Computed values

Li5NBr2 (space group Immm), neutral N-on-Br antisite, 40-atom cell, from the pure elements
functional: r²SCAN+D3(BJ)-ATM
formation energy: 6.13 eV